Relaxed structures from a DFT study of one Zr atom on free-standing pristine monolayer GaSe

They can include metastable forms and reference structures, such as a clean host or a free molecule. Learned potentials proposed many of the starting structures, and made any amorphous part.

A slab (Ga32Se32Zr), relaxed in r2SCAN+rVV10:
65
Lattice="15.0029 0 0 -7.5014 12.9929 0 0 0 19" pbc="T T F"
Se 1.942 0.992 6.235
Se 9.308 0.993 6.234
Se 0.047 4.445 6.163
Se 11.203 4.445 6.163
Se 5.625 1.033 6.3
Se 3.756 4.304 6.346
Se 7.494 4.304 6.345
Se -1.877 7.576 6.347
Se 1.915 7.607 6.361
Se 5.625 7.579 6.407
Se 9.334 7.607 6.361
Se -3.776 10.796 6.376
Se 0.022 10.796 6.376
Se 3.81 10.846 6.511
Se 7.44 10.846 6.511
Se 13.126 1.243 6.609
Ga 0.304 2.371 7.425
Ga 10.946 2.371 7.425
Ga -1.877 5.365 7.412
Ga 3.761 2.107 7.462
Ga 7.488 2.107 7.462
Ga 1.877 5.426 7.474
Ga 5.625 5.386 7.512
Ga 9.373 5.426 7.473
Ga -3.759 8.632 7.521
Ga 0.006 8.632 7.521
Ga -1.877 11.878 7.498
Ga 3.756 8.642 7.592
Ga 7.494 8.642 7.592
Ga -5.625 11.905 7.566
Ga 1.871 11.905 7.566
Ga 5.625 11.777 7.88
Ga 13.128 0.98 9.027
Ga 0.183 2.056 9.869
Ga 3.765 2.098 9.901
Ga 7.484 2.098 9.901
Ga 11.066 2.056 9.869
Ga -1.877 5.262 9.859
Ga 1.827 5.32 9.91
Ga 9.422 5.319 9.91
Ga 5.625 5.374 9.938
Ga -3.748 8.578 9.947
Ga -0.005 8.578 9.947
Ga -1.877 11.849 9.926
Ga 3.742 8.605 10.024
Ga 7.508 8.605 10.025
Ga -5.582 11.859 10.008
Ga 1.828 11.859 10.008
Se 3.738 4.268 11.047
Se 7.511 4.268 11.047
Se -1.877 7.432 11.043
Se 5.625 1.025 11.077
Se -0.031 4.181 11.063
Se 11.281 4.181 11.063
Se 1.849 7.468 11.109
Se 9.401 7.468 11.109
Se -3.701 10.744 11.111
Se -0.052 10.744 11.111
Zr 5.625 12.347 11.067
Se 1.946 1.032 11.154
Se 9.303 1.032 11.154
Se 5.625 7.515 11.157
Se 3.557 10.697 11.314
Se 7.694 10.696 11.315
Se 13.126 0.921 12.837

A slab (Ga32Se32Zr), relaxed in r2SCAN+rVV10:
65
Lattice="15.0029 0 0 -7.5014 12.9929 0 0 0 19" pbc="T T F"
Se 3.703 10.819 6.233
Se 5.737 1.049 6.278
Se 3.782 4.417 6.253
Se 9.491 7.513 6.35
Se 5.659 7.593 6.309
Se 1.966 1.081 6.371
Se 13.215 1.145 6.444
Se 7.567 4.31 6.361
Se -1.823 7.562 6.439
Se 1.903 7.607 6.433
Se 0.033 10.847 6.445
Se 7.661 10.797 6.351
Se 0.085 4.295 6.498
Se -3.744 10.831 6.53
Se 11.355 4.205 6.65
Se 9.518 1.119 6.655
Ga 5.658 11.838 7.234
Ga 3.909 2.245 7.435
Ga 7.582 8.591 7.432
Ga 5.658 5.409 7.459
Ga 3.811 8.712 7.49
Ga 7.487 2.167 7.569
Ga -1.761 5.411 7.641
Ga 1.965 5.428 7.58
Ga 9.415 5.378 7.573
Ga -3.704 8.623 7.602
Ga 0.028 8.68 7.596
Ga 1.933 11.873 7.605
Ga -1.837 11.96 7.58
Ga 0.132 2.108 7.705
Ga -5.589 12.015 7.654
Ga 11.445 2.061 7.903
Ga 5.675 12.091 9.589
Ga 3.519 2.365 9.821
Ga 7.519 8.406 9.844
Ga 5.644 5.383 9.897
Ga 3.852 8.73 9.942
Ga 7.303 2.176 9.986
Ga 1.008 2.291 10.002
Ga 9.4 5.375 9.987
Ga 1.968 5.53 10.025
Ga -3.727 8.622 10.033
Ga 0.002 8.723 10.024
Ga 1.857 11.949 10.05
Ga -1.924 11.987 10.011
Ga -1.746 5.4 10.053
Ga -5.713 11.916 10.144
Ga 11.353 2.062 10.431
Se 7.438 10.546 10.967
Se 5.337 1.163 11.101
Se 7.49 4.335 11.129
Se 3.83 4.416 11.141
Se 5.64 7.528 11.085
Se 1.955 7.73 11.138
Se 9.18 1.098 11.17
Se 0.165 4.334 11.183
Se 11.3 4.412 11.169
Se 9.382 7.532 11.159
Se -1.822 7.586 11.209
Se -3.76 10.82 11.169
Se -0.029 10.884 11.186
Se 3.892 10.943 11.16
Se 0.954 0.593 11.793
Zr 6.016 12.599 12.094
Se 12.245 1.575 12.767

A slab (Ga32Se32Zr), relaxed in r2SCAN+rVV10:
65
Lattice="15.0029 0 0 -7.5014 12.9929 0 0 0 19" pbc="T T F"
Se 5.75 1.066 6.16
Se 3.707 4.434 6.23
Se -3.675 10.727 6.16
Se 7.39 10.813 6.23
Se 7.483 4.348 6.343
Se 5.585 7.603 6.297
Se 9.352 7.586 6.343
Se -0.002 10.828 6.344
Se 9.423 1.103 6.358
Se 11.254 4.329 6.405
Se -1.87 7.528 6.358
Se 1.837 7.573 6.375
Se 3.736 10.863 6.375
Se 13.175 1.125 6.508
Se -0.013 4.268 6.508
Se 2.016 1.001 6.613
Ga 4.083 2.327 7.422
Ga -5.6 11.541 7.422
Ga -1.917 11.933 7.408
Ga 7.515 2.16 7.47
Ga 9.355 5.426 7.51
Ga 5.582 5.452 7.458
Ga -3.74 8.652 7.47
Ga -0.029 8.67 7.519
Ga 3.725 8.676 7.496
Ga 7.446 8.68 7.458
Ga 1.853 11.93 7.519
Ga 11.24 2.179 7.591
Ga -1.894 5.417 7.591
Ga 1.874 5.417 7.564
Ga 5.622 11.909 7.564
Ga -0.111 2.229 7.874
Ga 1.783 1.136 9.032
Ga 7.396 2.171 9.907
Ga 3.749 2.38 9.864
Ga 9.344 5.432 9.935
Ga 5.577 5.46 9.897
Ga -3.808 8.75 9.907
Ga -0.069 8.706 9.945
Ga 3.699 8.691 9.923
Ga 7.437 8.681 9.897
Ga -5.814 11.804 9.864
Ga 1.802 11.947 9.945
Ga -2.007 11.986 9.855
Ga 11.2 2.186 10.023
Ga -1.919 5.448 10.022
Ga 1.857 5.478 10.006
Ga 5.561 11.894 10.006
Se 7.442 4.352 11.044
Se 9.329 7.619 11.044
Se -0.127 10.9 11.039
Se 5.481 1.131 11.059
Se 9.268 1.115 11.106
Zr 0.374 1.949 11.072
Se 5.577 7.607 11.072
Se -1.958 7.657 11.106
Se 1.83 7.664 11.108
Se 3.655 10.823 11.108
Se -3.865 10.928 11.059
Se 3.746 4.418 11.152
Se 11.199 4.361 11.155
Se 7.423 10.787 11.152
Se 12.915 0.977 11.314
Se -0.015 4.566 11.314
Se 1.731 1.165 12.84

A slab (Ga32Se32Zr), relaxed in r2SCAN+rVV10:
65
Lattice="15.0029 0 0 -7.5014 12.9929 0 0 0 19" pbc="T T F"
Se 1.663 1.076 5.884
Se 12.961 1.005 6.277
Se 3.747 4.418 6.311
Se -0.052 4.47 6.292
Se 5.587 1.095 6.479
Se 11.216 4.343 6.471
Se 1.837 7.614 6.497
Se 9.357 7.607 6.532
Se -1.955 7.669 6.505
Se 3.698 10.795 6.464
Se 9.285 1.088 6.575
Se 7.492 4.319 6.565
Se 5.625 7.583 6.562
Se -0.085 10.876 6.59
Se -3.807 10.942 6.674
Se 7.564 10.889 6.707
Ga -0.107 2.194 7.234
Ga 3.482 2.171 7.176
Ga 1.86 5.396 7.548
Ga 11.251 2.15 7.582
Ga -1.894 5.459 7.578
Ga 5.544 11.92 7.608
Ga 7.404 2.163 7.741
Ga 5.58 5.378 7.667
Ga 9.378 5.431 7.678
Ga -3.809 8.725 7.726
Ga -0.046 8.678 7.672
Ga 3.717 8.664 7.672
Ga 7.504 8.659 7.734
Ga 1.852 11.89 7.682
Ga -5.617 12.282 7.689
Ga -1.922 12.01 7.802
Ga 2.589 1.277 9.206
Ga 0.176 2.077 9.662
Ga 11.38 2.137 10.012
Ga 1.909 5.287 9.994
Ga -1.841 5.398 10.008
Ga 5.551 11.838 10.036
Ga 5.601 5.286 10.106
Ga 9.421 5.393 10.109
Ga 7.5 8.534 10.148
Ga -0.008 8.617 10.092
Ga 3.729 8.612 10.103
Ga 1.88 11.858 10.109
Ga 7.525 2.134 10.185
Ga -3.803 8.708 10.152
Ga -1.875 11.96 10.261
Se 0.03 4.153 11.022
Se 13.401 1.037 11.077
Zr -5.888 12.693 11.092
Se 9.515 1.065 11.206
Se 11.325 4.279 11.202
Se 1.861 7.456 11.192
Se -1.893 7.552 11.234
Se 7.538 4.324 11.273
Se 5.582 7.472 11.255
Se 9.392 7.535 11.331
Se 7.366 10.715 11.258
Se 0.026 10.76 11.281
Se 3.729 10.78 11.285
Se -3.834 10.912 11.299
Ga 3.693 1.807 11.352
Se 3.737 4.274 11.35
Se 5.948 0.966 11.677
Se 2.247 1.02 13.116

A slab (Ga32Se32Zr, net moment 2 μB), relaxed in r2SCAN+rVV10:
65
Lattice="15.0029 0 0 -7.5014 12.9929 0 0 0 19" pbc="T T F"
Se 7.371 10.657 5.881
Se 5.455 7.486 6.283
Se 9.451 7.476 6.297
Se -3.699 10.792 6.319
Se 1.847 1.055 6.48
Se 9.37 1.063 6.538
Se 11.27 4.23 6.51
Se 7.474 4.306 6.478
Se -1.884 7.54 6.503
Se 1.801 7.562 6.471
Se 5.59 1.093 6.57
Se -0.02 4.245 6.595
Se 3.689 4.261 6.581
Se -0.017 10.836 6.57
Se 13.177 0.992 6.675
Se 3.815 10.862 6.712
Ga 7.454 8.567 7.239
Ga -5.779 11.687 7.178
Ga 5.592 5.432 7.589
Ga 9.387 5.386 7.584
Ga 3.698 8.597 7.616
Ga -3.793 8.668 7.554
Ga 3.679 2.093 7.746
Ga 11.256 2.096 7.732
Ga 7.495 2.17 7.684
Ga -1.904 5.376 7.678
Ga 1.826 5.415 7.689
Ga -0.036 8.643 7.679
Ga 5.933 11.745 7.68
Ga -1.95 11.902 7.672
Ga 1.853 11.927 7.742
Ga 0.044 2.086 7.806
Ga 7.994 11.376 9.207
Ga 7.492 8.878 9.666
Ga 9.359 5.463 10.014
Ga 5.645 5.552 10.018
Ga 3.628 8.65 10.045
Ga -3.863 8.765 10
Ga 7.485 2.226 10.115
Ga -1.939 5.439 10.099
Ga 1.811 5.456 10.115
Ga -0.076 8.679 10.109
Ga -2.022 11.965 10.111
Ga 11.247 2.108 10.158
Ga 3.713 2.214 10.19
Ga 1.743 11.985 10.157
Ga 0.023 2.15 10.265
Se 9.217 7.707 11.025
Se 5.702 7.851 11.081
Zr 6.145 11.3 11.098
Se 11.2 4.34 11.241
Se 7.473 4.432 11.208
Se 3.783 4.471 11.212
Se -2.01 7.639 11.199
Se 13.14 0.976 11.301
Se 5.616 1.13 11.278
Se 9.326 1.131 11.338
Se -0.066 4.396 11.286
Se 1.801 7.596 11.291
Se 3.557 10.778 11.275
Se -0.139 10.856 11.259
Se -3.831 10.857 11.354
Ga -5.992 12.048 11.358
Se 1.912 1.429 11.682
Se 7.607 11.184 13.119

A slab (Ga32Se32Zr, net moment 2 μB), relaxed in r2SCAN+rVV10:
65
Lattice="15.0029 0 0 -7.5014 12.9929 0 0 0 19" pbc="T T F"
Se 13.131 1.151 6.18
Se 5.594 7.546 6.242
Se 9.436 7.55 6.18
Se 3.705 10.818 6.242
Se 5.587 1.061 6.317
Se 9.35 1.077 6.298
Se 0.011 4.334 6.297
Se 3.722 4.287 6.33
Se 7.482 4.312 6.298
Se 11.256 4.335 6.275
Se -1.869 7.589 6.297
Se 1.873 7.579 6.324
Se -0.053 10.826 6.33
Se 7.481 10.817 6.273
Se 1.836 0.971 6.517
Se -3.868 10.85 6.517
Ga 7.535 8.593 7.332
Ga 5.581 11.975 7.332
Ga 11.263 2.16 7.406
Ga -1.87 5.418 7.444
Ga 5.604 5.409 7.423
Ga 9.377 5.428 7.406
Ga 3.765 8.671 7.429
Ga 1.86 11.895 7.423
Ga 3.737 2.132 7.529
Ga 7.465 2.146 7.461
Ga -0.049 2.182 7.486
Ga 1.866 5.408 7.477
Ga -3.762 8.613 7.486
Ga -0.01 8.659 7.477
Ga -1.912 11.917 7.528
Ga -5.81 11.805 7.776
Ga 7.722 8.799 9.731
Ga 5.853 12.033 9.732
Ga 11.268 2.172 9.836
Ga 9.389 5.426 9.836
Ga 3.727 2.127 9.949
Ga 7.463 2.144 9.895
Ga -0.021 2.201 9.919
Ga 5.644 5.349 9.861
Ga -1.86 5.424 9.88
Ga 1.878 5.414 9.908
Ga -3.731 8.628 9.919
Ga 0.001 8.666 9.908
Ga 3.741 8.658 9.868
Ga -1.921 11.911 9.949
Ga 1.828 11.96 9.861
Ga -6.034 11.676 10.326
Se 9.385 1.102 11.026
Se 13.096 1.11 11.043
Se 7.52 4.33 11.026
Se 11.249 4.331 10.998
Se 9.384 7.541 11.043
Se 1.82 1.093 11.08
Se 5.618 1.079 11.118
Se 3.764 4.344 11.068
Se -0.001 4.362 11.076
Se -1.85 7.565 11.076
Se 1.898 7.593 11.057
Se 5.649 7.607 11.058
Se -3.77 10.777 11.079
Se 0.017 10.835 11.068
Se 3.785 10.835 11.06
Zr 6.402 10.193 11.591
Se 8.208 11.236 12.82

A slab (Ga32Se32Zr), relaxed in r2SCAN+rVV10:
65
Lattice="15.0029 0 0 -7.5014 12.9929 0 0 0 19" pbc="T T F"
Se 13.131 1.169 6.18
Se 5.595 7.564 6.243
Se 9.435 7.569 6.182
Se 3.705 10.836 6.239
Se 5.586 1.079 6.317
Se 9.35 1.096 6.298
Se 3.721 4.306 6.329
Se 7.482 4.331 6.298
Se 0.011 4.351 6.296
Se 11.256 4.353 6.275
Se -1.87 7.607 6.297
Se 1.872 7.597 6.323
Se -0.054 10.844 6.33
Se 7.481 10.835 6.275
Se 1.835 0.99 6.516
Se -3.868 10.868 6.518
Ga 7.534 8.611 7.335
Ga 5.58 11.993 7.331
Ga 11.263 2.178 7.406
Ga -1.87 5.436 7.444
Ga 5.604 5.427 7.423
Ga 9.376 5.445 7.406
Ga 3.763 8.69 7.427
Ga 1.86 11.913 7.422
Ga -0.049 2.2 7.486
Ga 3.737 2.151 7.528
Ga 7.464 2.163 7.461
Ga 1.866 5.426 7.477
Ga -3.762 8.631 7.488
Ga -0.011 8.677 7.477
Ga -1.912 11.935 7.529
Ga -5.809 11.825 7.777
Ga 7.72 8.817 9.733
Ga 5.851 12.051 9.73
Ga 11.267 2.19 9.836
Ga 9.388 5.442 9.837
Ga 3.727 2.146 9.949
Ga -0.021 2.22 9.919
Ga 7.462 2.162 9.895
Ga -1.861 5.442 9.88
Ga 1.878 5.432 9.908
Ga 5.642 5.366 9.862
Ga -3.732 8.645 9.921
Ga -0.001 8.684 9.908
Ga 3.74 8.676 9.866
Ga -1.922 11.929 9.949
Ga 1.827 11.977 9.861
Ga -6.03 11.694 10.326
Se 9.385 1.118 11.025
Se 13.097 1.127 11.042
Se 7.519 4.348 11.026
Se 11.249 4.348 10.998
Se 9.384 7.556 11.044
Se 1.821 1.111 11.079
Se 5.618 1.097 11.118
Se -0.001 4.381 11.076
Se 3.763 4.362 11.069
Se -1.85 7.582 11.076
Se 1.898 7.612 11.056
Se 5.65 7.628 11.057
Se -3.77 10.794 11.082
Se 0.016 10.852 11.067
Se 3.786 10.853 11.058
Zr 6.404 10.216 11.593
Se 8.209 11.265 12.82

A slab (Ga32Se32Zr), relaxed in r2SCAN+rVV10:
65
Lattice="15.0029 0 0 -7.5014 12.9929 0 0 0 19" pbc="T T F"
Se 9.551 7.443 6.492
Se 5.474 7.48 6.563
Se 5.605 1.066 6.808
Se -0.01 4.279 6.843
Se 3.689 4.25 6.752
Se 7.487 4.308 6.77
Se 11.278 4.298 6.772
Se -1.846 7.576 6.804
Se 1.864 7.593 6.817
Se -0.032 10.831 6.82
Se 13.119 1.04 6.934
Se 9.382 1.071 6.889
Se 3.784 10.897 6.918
Se 1.809 0.98 7.048
Se 7.464 10.662 6.972
Se -3.809 10.85 6.978
Ga 7.554 8.264 7.641
Ga 1.875 5.4 7.938
Ga 5.563 5.398 7.857
Ga 9.397 5.421 7.863
Ga -3.786 8.579 7.918
Ga 3.782 8.672 7.923
Ga 3.758 2.148 8.008
Ga 7.476 2.165 7.968
Ga 11.259 2.206 8.011
Ga -1.879 5.406 7.961
Ga -0.002 8.67 7.985
Ga -1.863 11.931 8.024
Ga 1.834 11.873 8.013
Ga -0.066 2.161 8.103
Ga -5.717 11.794 8.153
Ga 5.057 12.278 8.573
Ga 7.185 10.835 9.502
Ga 7.49 8.463 10.056
Ga 5.602 5.448 10.296
Ga 9.344 5.525 10.3
Ga 3.796 2.227 10.424
Ga 7.487 2.186 10.396
Ga 11.216 2.274 10.445
Ga 1.881 5.431 10.361
Ga -1.899 5.452 10.395
Ga 3.76 8.619 10.366
Ga -3.801 8.657 10.356
Ga -0.018 8.699 10.414
Ga -1.865 11.956 10.444
Ga 0.003 2.252 10.528
Ga 1.845 11.915 10.454
Ga -5.758 11.912 10.81
Zr 5.56 12.089 11.261
Se 3.767 4.397 11.54
Se 7.491 4.392 11.456
Se 11.167 4.467 11.542
Se -1.91 7.614 11.536
Se 1.866 7.569 11.522
Se 5.676 7.596 11.46
Se 9.287 7.663 11.494
Se 5.638 1.124 11.61
Se 9.369 1.113 11.577
Se 1.934 1.211 11.627
Se 0.016 4.445 11.583
Se -3.71 10.807 11.561
Se -0.035 10.845 11.622
Se 3.507 10.636 11.807
Se 13.066 1.577 11.93
Se 7.639 11.294 12.508

A slab (Ga32Se32Zr), relaxed in r2SCAN+rVV10:
65
Lattice="15.0029 0 0 -7.5014 12.9929 0 0 0 19" pbc="T T F"
Se 7.888 11.031 6.66
Se 13.165 1.091 7.396
Se 1.967 1.221 7.369
Se -1.869 7.56 7.438
Se 9.375 7.634 7.43
Se -3.576 10.837 7.367
Se 5.696 1.121 7.461
Se 9.422 1.075 7.508
Se -0.017 4.337 7.452
Se 11.24 4.322 7.503
Se 3.802 4.413 7.501
Se 7.502 4.371 7.513
Se 1.772 7.498 7.468
Se 0.102 10.822 7.458
Se 3.852 10.67 7.683
Se 5.633 7.689 7.834
Ga 7.679 9.185 8.346
Ga 6.174 11.809 8.303
Ga -5.535 11.956 8.305
Ga -3.725 8.686 8.547
Ga 0.025 2.162 8.571
Ga 3.819 2.217 8.609
Ga -1.9 5.404 8.631
Ga 9.387 5.46 8.635
Ga -0.055 8.688 8.63
Ga -1.762 11.929 8.593
Ga 11.298 2.075 8.72
Ga 7.549 2.183 8.659
Ga 1.847 5.346 8.658
Ga 3.505 8.502 8.72
Ga 1.979 11.932 8.705
Ga 5.666 5.403 8.757
Zr 5.658 9.798 10.127
Ga 4.623 12.612 10.289
Ga -5.73 11.847 10.769
Ga -0.062 2.106 11
Ga 3.744 2.141 11.034
Ga 7.755 8.521 11.028
Ga -3.719 8.677 10.981
Ga -1.863 11.915 11.022
Ga 7.507 2.175 11.097
Ga 1.813 5.316 11.093
Ga -1.893 5.41 11.068
Ga 9.386 5.385 11.069
Ga -0.079 8.678 11.071
Ga 1.853 11.922 11.108
Ga 11.275 2.241 11.153
Ga 5.592 5.386 11.169
Ga 3.452 8.489 11.264
Se 7.396 10.805 11.937
Se 1.844 0.974 12.049
Se -3.831 10.861 12.045
Se 3.774 10.734 12.125
Se 5.614 1.071 12.208
Se 13.125 1.052 12.189
Se -0.051 4.252 12.215
Se -1.923 7.59 12.221
Se 9.372 1.1 12.265
Se 3.698 4.275 12.272
Se 7.51 4.342 12.277
Se 11.24 4.407 12.3
Se 1.646 7.444 12.34
Se 9.487 7.534 12.258
Se 5.509 7.595 12.257
Se -0.043 10.815 12.261

A slab (Ga32Se32Zr, net moment 2 μB), relaxed in r2SCAN+rVV10:
65
Lattice="15.0029 0 0 -7.5014 12.9929 0 0 0 19" pbc="T T F"
Se 7.5 10.829 6.446
Se 1.888 1.168 7.006
Se 13.112 1.169 7.004
Se 5.557 7.525 7.003
Se 9.442 7.525 7.002
Se -3.67 10.797 7.005
Se 3.669 10.798 7.005
Se 5.623 1.082 7.137
Se 9.376 1.082 7.139
Se 3.758 4.326 7.142
Se 7.5 4.333 7.138
Se 11.24 4.326 7.142
Se -0.001 10.838 7.143
Se -0.002 4.322 7.154
Se -1.885 7.584 7.154
Se 1.882 7.584 7.154
Ga 7.499 8.697 7.889
Ga -5.657 11.892 7.893
Ga 5.655 11.894 7.893
Ga -0.002 2.124 8.269
Ga 3.735 2.154 8.283
Ga 7.499 2.166 8.289
Ga 11.265 2.155 8.282
Ga -1.883 5.41 8.288
Ga 1.88 5.411 8.289
Ga 5.627 5.433 8.282
Ga 9.372 5.434 8.282
Ga -3.79 8.683 8.269
Ga -0.002 8.669 8.29
Ga 3.786 8.684 8.269
Ga -1.893 11.904 8.283
Ga 1.891 11.904 8.283
Zr 7.5 10.826 9.501
Ga -0.002 2.123 10.73
Ga 3.736 2.155 10.718
Ga 7.499 2.166 10.712
Ga 11.266 2.154 10.717
Ga -1.883 5.411 10.708
Ga 1.879 5.41 10.709
Ga 5.627 5.434 10.717
Ga 9.372 5.432 10.718
Ga -3.79 8.682 10.731
Ga 0 8.668 10.71
Ga 3.786 8.683 10.73
Ga -1.895 11.904 10.718
Ga 1.891 11.904 10.718
Ga 7.504 8.696 11.109
Ga -5.658 11.895 11.11
Ga 5.652 11.889 11.111
Se -0.003 4.322 11.845
Se -1.884 7.584 11.845
Se 1.883 7.583 11.845
Se 5.623 1.082 11.863
Se 9.376 1.083 11.862
Se 3.758 4.327 11.857
Se 7.499 4.333 11.861
Se 11.241 4.326 11.857
Se -0.002 10.838 11.857
Se 1.888 1.17 11.995
Se 13.112 1.166 11.994
Se 5.559 7.526 11.996
Se 9.444 7.523 11.999
Se -3.673 10.796 11.995
Se 3.666 10.795 11.998
Se 7.5 10.831 12.554

A slab (Ga32Se32Zr), relaxed in r2SCAN+rVV10:
65
Lattice="15.0029 0 0 -7.5014 12.9929 0 0 0 19" pbc="T T F"
Se -0.022 4.544 6.993
Se -1.904 7.711 7.046
Se 9.327 1.047 7.058
Se 5.585 1.063 7.123
Se 7.465 4.281 7.132
Se 11.239 4.324 7.058
Se 5.597 7.5 7.143
Se 9.372 7.527 7.112
Se 1.871 7.574 7.131
Se 7.49 10.691 7.055
Se -3.738 10.794 7.117
Se -0.005 10.835 7.136
Se 3.721 10.75 7.129
Se 13.134 0.935 7.204
Se 3.687 4.269 7.195
Se 1.758 1.029 7.392
Ga 11.209 2.122 8.216
Ga -1.937 5.574 8.195
Ga -5.626 11.758 8.225
Ga 7.477 2.11 8.278
Ga 5.591 5.341 8.313
Ga 1.84 5.403 8.344
Ga 9.364 5.356 8.256
Ga -3.775 8.643 8.28
Ga 3.731 8.6 8.298
Ga 7.489 8.564 8.281
Ga 0.004 8.669 8.28
Ga 5.617 11.722 8.268
Ga -1.879 11.919 8.294
Ga 1.873 11.914 8.273
Ga 3.72 2.111 8.367
Ga -1.031 3.073 8.665
Zr -0.01 0.78 9.49
Ga 1.028 3.06 10.342
Ga 11.282 2.109 10.634
Ga 7.523 2.11 10.721
Ga 9.41 5.34 10.686
Ga -1.842 5.402 10.654
Ga 5.637 5.356 10.743
Ga -3.735 8.603 10.703
Ga 3.771 8.641 10.721
Ga 7.512 8.563 10.718
Ga -0.006 8.668 10.719
Ga -5.626 11.726 10.727
Ga -1.878 11.913 10.727
Ga 1.875 11.919 10.706
Ga 3.792 2.124 10.785
Ga 1.934 5.568 10.803
Ga 5.625 11.758 10.773
Se 13.245 1.028 11.607
Se 1.863 0.94 11.79
Se 11.314 4.268 11.803
Se 5.674 1.047 11.941
Se 9.415 1.063 11.877
Se 3.764 4.326 11.943
Se 7.536 4.281 11.867
Se 5.629 7.527 11.887
Se 9.404 7.499 11.856
Se -1.874 7.574 11.866
Se 7.509 10.69 11.942
Se -3.728 10.754 11.871
Se 0.001 10.834 11.864
Se 3.734 10.793 11.881
Se 0.019 4.543 12.007
Se 1.901 7.707 11.953

A slab (Ga32Se32Zr, net moment 2 μB), relaxed in r2SCAN+rVV10:
65
Lattice="15.0029 0 0 -7.5014 12.9929 0 0 0 19" pbc="T T F"
Se 12.886 1.305 6.646
Se 2.139 1.058 6.905
Se 5.677 1.099 7.324
Se 3.79 4.398 7.335
Se 7.495 4.392 7.35
Se 11.203 4.449 7.323
Se 0.013 10.804 7.324
Se 3.723 10.851 7.336
Se 9.342 1.094 7.361
Se 0.016 4.173 7.442
Se -1.851 7.561 7.366
Se 1.902 7.583 7.413
Se 9.337 7.677 7.413
Se -3.714 10.793 7.415
Se 5.662 7.678 7.458
Se 7.44 11.03 7.852
Ga -0.05 1.647 8.11
Ga 11.325 2.212 8.311
Ga 5.328 12.466 8.337
Ga 3.734 2.176 8.369
Ga -5.466 12.142 8.444
Ga 7.501 2.217 8.501
Ga -1.845 5.365 8.486
Ga 1.862 5.363 8.499
Ga 5.64 5.465 8.542
Ga 9.347 5.483 8.532
Ga 0.007 8.658 8.523
Ga -1.817 11.927 8.477
Ga 1.86 11.906 8.494
Ga -3.726 8.624 8.559
Ga 3.76 8.73 8.584
Ga 7.51 8.7 8.705
Zr 7.279 12.814 10.193
Ga 3.684 2.134 10.828
Ga 11.333 2.087 10.8
Ga 7.48 2.198 10.917
Ga -0.162 2.351 10.871
Ga -1.906 5.419 10.912
Ga 1.889 5.384 10.919
Ga -1.783 11.917 10.899
Ga 1.832 11.888 10.937
Ga 5.634 5.421 10.976
Ga 9.378 5.397 10.961
Ga -3.718 8.576 10.989
Ga -0.001 8.643 10.959
Ga 3.712 8.612 11.024
Ga -5.329 11.811 11.048
Ga 7.569 8.629 11.118
Ga 5.242 11.615 11.111
Se 5.585 1.092 12.026
Se 9.391 1.098 11.99
Se 11.261 4.252 12.021
Se 1.839 1.048 12.064
Se 3.746 4.272 12.062
Se 7.499 4.328 12.133
Se -0.023 4.37 12.115
Se -1.845 7.534 12.144
Se 1.841 7.503 12.131
Se -3.546 10.753 12.144
Se 0.003 10.816 12.128
Se 13.001 0.961 12.201
Se 9.447 7.506 12.213
Se 5.611 7.572 12.19
Se 7.768 10.779 12.23
Se 3.492 10.682 12.354

A slab (Ga32Se32Zr, net moment 2 μB), relaxed in r2SCAN+rVV10:
65
Lattice="15.0029 0 0 -7.5014 12.9929 0 0 0 19" pbc="T T F"
Se 13.337 1.048 5.883
Se 2.04 0.975 6.281
Se 0.051 4.441 6.293
Se 11.256 4.387 6.315
Se 9.413 1.066 6.479
Se 3.785 4.313 6.474
Se -1.839 7.585 6.498
Se 1.953 7.639 6.506
Se 5.645 7.576 6.534
Se -3.7 10.765 6.467
Se 5.716 1.058 6.577
Se 7.51 4.289 6.565
Se 9.377 7.554 6.565
Se 0.083 10.846 6.592
Se 3.804 10.91 6.674
Se 7.437 10.86 6.708
Ga 11.519 2.139 7.179
Ga 0.105 2.165 7.236
Ga -1.861 5.367 7.55
Ga 3.751 2.12 7.586
Ga 1.893 5.429 7.58
Ga -5.546 11.89 7.613
Ga 7.597 2.133 7.743
Ga 9.42 5.348 7.667
Ga 5.624 5.4 7.68
Ga -3.718 8.634 7.675
Ga 0.045 8.649 7.674
Ga 7.497 8.629 7.737
Ga 3.807 8.694 7.728
Ga -1.854 11.86 7.685
Ga 5.615 12.251 7.684
Ga 1.92 11.981 7.803
Ga 12.408 1.234 9.207
Ga -0.181 2.045 9.663
Ga 3.621 2.107 10.015
Ga -1.909 5.259 9.996
Ga 1.841 5.368 10.01
Ga -5.556 11.805 10.042
Ga 9.401 5.254 10.107
Ga 5.581 5.364 10.111
Ga -3.729 8.582 10.105
Ga 0.007 8.588 10.094
Ga -1.882 11.827 10.112
Ga 7.476 2.103 10.187
Ga 7.501 8.506 10.151
Ga 3.801 8.68 10.154
Ga 1.874 11.931 10.262
Se -0.031 4.123 11.023
Se 1.6 1.007 11.078
Zr 5.894 12.66 11.095
Se 5.487 1.035 11.21
Se 3.677 4.25 11.204
Se -1.862 7.426 11.195
Se 1.892 7.523 11.236
Se 11.266 4.24 11.349
Se 7.464 4.293 11.274
Se 9.42 7.439 11.255
Se 5.609 7.506 11.333
Se -3.73 10.749 11.288
Se -0.026 10.731 11.283
Se 7.64 10.68 11.271
Se 3.835 10.886 11.296
Ga 11.312 1.774 11.356
Se 9.055 0.935 11.679
Se 12.763 0.988 13.117
